1. the gas-phase reaction HF + cyclo[CH2SiH2CH2SiH2] → CH3SiH2CH2SiH2F, second reactant: a molecular model of a carbosilane ring of two Si; surface modeled: a low-k organosilicate: transition-state theory with Eckart tunneling on ωB97M-V//ωB97X-D3(BJ) (remark: not checked against measurements) log10 of the rate constant in cm³ molecule⁻¹ s⁻¹ (100 °C, high-pressure limit) -26.3, log10 of the rate constant in cm³ molecule⁻¹ s⁻¹ (200 °C, high-pressure limit) -23.5, log10 of the rate constant in cm³ molecule⁻¹ s⁻¹ (300 °C, high-pressure limit) -21.5, log10 of the rate constant in cm³ molecule⁻¹ s⁻¹ (400 °C, high-pressure limit) -20.2